Calculated properties

[rev-vdW-DF2] cyclo[CCCHCH(O)CHCH](ads) on Mo(110) (remark: some starts fell apart, so it may be short-lived): net charge of the adsorbed species by Bader analysis = -2.13 e, work function shift on adsorption at 1 adsorbate per 1.12 nm² = -0.41 eV, highest harmonic vibrational frequency of the adsorbate = 3039 cm-1